formula & system & theory & remark & height of the mobile cation above the layer's middle at s = 0.36 Å [Å] & height of the mobile cation above the layer's middle at s = 0.65 Å [Å] & height of the mobile cation above the layer's middle at s = 1.05 Å [Å] & height of the mobile cation above the layer's middle at s = 1.49 Å [Å] & height of the mobile cation above the layer's middle at s = 1.74 Å [Å] & height of the mobile cation above the layer's middle at s = 2.01 Å [Å] \\
\hline
CuInP$_2$S$_6$ single layer adopting the CuInP$_2$S$_6$-type lattice & at +2% biaxial strain, uniform polarization reversal at fixed lattice, starting with the dipole pointing up, s is the path length over all atoms & r²SCAN+rVV10 & not checked against measurements & 1.12 & 0.90 & 0.55 & 0.25 & 0.21 & 0.00 \\